Simulation summary

Crystal & Symmetry & Functional & InGa5P4As2–AlGa5P4As2 mixing energy (P3m1 endmembers as reference) [meV/atom] \\
\hline
AlInGa10P8As4 & Cm & r2SCAN & -1.871 \\